Hf2Ti3Sb2 (#12) | r²SCAN | n(Hf 5d) per atom summed over filled states: 3.2 | Hf 5d-band center vs. E_F (occupied states): -1.82 eV | n(Ti 3d) per atom summed over filled states: 2.9 | Ti 3d-band center vs. E_F (occupied states): -1.42 eV | n(Sb 5s) per atom summed over filled states: 1.5 | Sb 5s-band center vs. E_F (occupied states): -10.48 eV
PuPt4Ag (F-43m) | r²SCAN | smallest platinum–platinum separation d_min: 2.66 angstrom | minimum platinum–silver bond distance d_min: 3.13 angstrom | minimum plutonium–platinum bond distance d_min: 3.14 angstrom